Computed values

compound & space group & method & modulus of elasticity in shear [GPa] & Young's modulus (Y) [GPa] \\
\hline
MgBe2H6 & P21 & r2SCAN meta-GGA & 26 & 59 \\
CrTiAs & #62 & r2SCAN meta-GGA & 84 & 207 \\
ThAgNTe & #129 & r2SCAN meta-GGA & 41 & 103 \\
K2VO(SeO4)2 & Cc & r2SCAN+U+rVV10 & 31 & 78 \\
Ru₂Cr₂O₁₁ & #167 & r2SCAN+U+rVV10 & 33 & 76 \\
Cu₃Pt₂Ni₃ & #166 & r2SCAN meta-GGA & 78 & 208 \\
fcc PdH & - & r2SCAN+rVV10 & 42 & 117 \\
HfPtCu & Pnma & r2SCAN meta-GGA & 67 & 179 \\
Zr₈C₄N₃ & #12 & r2SCAN meta-GGA & 153 & 373 \\
Zr₅Sc₄S₉ & #187 & r2SCAN+rVV10 & 84 & 207 \\
Zn₂Ru₃MnMo₂ & #224 & r2SCAN meta-GGA & 85 & 226 \\
CsMoO3F & P-421m & DFT (PBEsol) & 22 & 56 \\
Sc₄O₅ & #87 & r2SCAN meta-GGA & 103 & 258 \\
VTi₃MgLiN₆ & #5 & r2SCAN meta-GGA & 168 & 401 \\
RhRu₂La₂Ge & #12 & r2SCAN meta-GGA & 39.3 & 107 \\
BeCuO₂ & #115 & r2SCAN+U & 54 & 149 \\
Ti₇YO₁₂ & #15 & r2SCAN+U & 62 & 167 \\
AlMg₂Cu₃O₈ & #212 & r2SCAN+U & 75 & 196 \\
Y2Fe2GaGe2Si & P1 & r2SCAN meta-GGA & 59 & 148 \\
Nb₄KO₅F & #123 & r2SCAN meta-GGA & 97 & 241 \\
Mg6Ti2O9 & C2/m & r2SCAN+U & 117 & 284 \\
WCrO₄ & #113 & r2SCAN+U & 120 & 308 \\
Cu2Cd3O5 & C2/c & r2SCAN+U & 49 & 133 \\
CoFe₃Y₄B₄ & #111 & DFT (PBEsol) & 52 & 123 \\